Simulation summary

SrTaNO2 (P4mm) by SevenNet-0+D3(BJ) (machine-learned potential) (remark: without LO-TO splitting) => highest Γ-point phonon frequency 638 cm⁻¹